rhombohedral BaLu2Ge2O8 [R-3] by DFT (r2SCAN) → formation energy -2.85 eV per atom
tetragonal Li3Si [P42/mnm] by DFT (PBE) → density 1.09 g/cm³, energy above competing phases 86 meV/atom, cohesive energy 2.52 eV/atom, states at Fermi level 0.33 per eV per atom
monoclinic Cs3Cr2Br2Cl7 [Cm] by r2SCAN+U (remark: the magnetic order is undecided) → net magnetic moment 0.00 μB per atom
CdHfN2 [P3m1] by DFT (r2SCAN) → formation energy -0.97 eV per atom